DFT (r2SCAN) gives an O vacancy with added H near the interface of amorphous Al2O3 on amorphous InGa3Zn2O8 (2.6 Å into the amorphous InGa3Zn2O8 from interface 1) (remark: one site in one model; includes a wider rearrangement of the stack; a lower structure may be missing; the passivant doesn't stay bonded at the defect; not checked against measurements) an EB, positive when bound, relative to interstitial H 5.5 Å deep in amorphous InGa₃Zn₂O₈, EF = E_VBM of amorphous InGa₃Zn₂O₈ of -0.39 eV, an E_bind (> 0 if bound) relative to interstitial H 5.5 Å into amorphous InGa₃Zn₂O₈, EF at mid-gap (a-InGa₃Zn₂O₈) of -0.39 eV and a binding energy of H relative to interstitial H at 5.5 Å into the amorphous InGa₃Zn₂O₈, positive for bound, EF at the a-InGa₃Zn₂O₈ CBM of -0.39 eV.